DFT results

crystal	symmetry	case	theory	remark	result
Cu₂Al₃	P-3m1, #164	(0001) biaxial strain, ε_∥ = +1.6%, ε_⊥ = 0	PBEsol	-	density of states within about 0.2 eV of the Fermi energy 0.276 states/eV per atom; elastic strain energy 6.200 meV per atom; ⟨σ_∥⟩ (tension positive) 4.055 GPa
MnCo7	P4/mmm	-	vdW-DF-C09	-	density of states within about 0.2 eV of the Fermi energy 1.581 states/eV per atom; spin polarisation in the vicinity of the Fermi level -12.97 %; largest atomic spin magnetic moment 1.630 μB
TaNbMo₂Se₈	-	free-standing 2D crystal, in-plane uniaxial ε = +0.75%, ⊥ shortest lattice translation	r²SCAN	-	density of states within about 0.2 eV of the Fermi energy 0.484 states/eV per atom; elastic strain energy 0.531 meV per atom; in-plane uniaxial stress (+ tensile, − compressive) 0.730 N/m
delafossite PdCoO2	R-3m	-1% uniaxial strain along [11-20]	PW91	doubtful	density of states within about 0.2 eV of the Fermi energy 0.185 states/eV per atom
ZrTi₃Si₃Ge	Pm, #6	biaxially strained by -0.8% in the (001) plane	PBE	-	density of states within about 0.2 eV of the Fermi energy 0.310 states/eV per atom; elastic strain energy 1.660 meV per atom; ⟨σ_∥⟩ (tension positive) -2.050 GPa
ZrVSiGe	Pmm2, #25	biaxially strained by +2.4% in the (001) plane	rSCAN	-	density of states within about 0.2 eV of the Fermi energy 0.790 states/eV per atom
Pt₃Hg	Pm-3m, #221	-	WC	-	density of states within about 0.2 eV of the Fermi energy 1.017 states/eV per atom; average v_F 3.784 10⁵ m/s
Fe₄Co₃Ni	P4/mmm, #123	sheared by +3.38% between the [100] and [001] axes	PBE	-	density of states within about 0.2 eV of the Fermi energy 0.965 states/eV per atom; spin polarisation in the vicinity of the Fermi level -70.18 %; largest atomic spin magnetic moment 2.752 μB
LuAuGe	P63mc	+0.5% uniaxial strain along [0001]	PBE	doubtful	density of states within about 0.2 eV of the Fermi energy 0.149 states/eV per atom
TaMo₂N₃	P-3m1, #164	at p = 9 GPa	WC	-	density of states within about 0.2 eV of the Fermi energy 0.549 states/eV per atom
TaSbCl	P3m1, #156	-	PBE+D3(BJ)	-	density of states within about 0.2 eV of the Fermi energy 0.427 states/eV per atom; average v_F 5.299 10⁵ m/s
CoNi₃Ge₂Si₂	Pm, #6	biaxially strained by +0.5% in the (001) plane	rev-vdW-DF2	-	density of states within about 0.2 eV of the Fermi energy 0.281 states/eV per atom